{"formula": "clean Si(001)-(2×1) modelled with a four-dimer supercell", "case": "reaction SiH3CH3(g) → SiH2CH3* + H* (dissociative adsorption) at the two atoms of one dimer (bare Si and bare Si), 1.18 nm² simulation cell", "xc": "RPBE//r2SCAN+rVV10", "remark": "not checked against measurements", "pre-reaction adsorption energy, negative when bound [eV]": 0.08, "reaction energy relative to the separated reactants [eV]": -1.66}
{"formula": "amorphous SiO2 functionalized with Si-CH3 at 4.1 groups per nm²", "case": "etch step (*O)3Si(CH3) + H2O(g) → (*O)3Si(OH) + CH4(g) (H2O replacing CH3), Si site, reactant r(Si-O) = 1.61, 1.64, 1.66 Å and r(Si-C) = 1.84 Å, rupture of the 1.84 Å bond, A_cell = 1.45 nm²", "xc": "HSE06-D3(BJ)//r2SCAN+rVV10 with a CCSD(T) cluster correction", "remark": "not checked against measurements; one patch of a glass that a learned potential made; one site of one small amorphous model", "initial-state adsorption energy E_ad (negative for binding) [eV]": -0.36}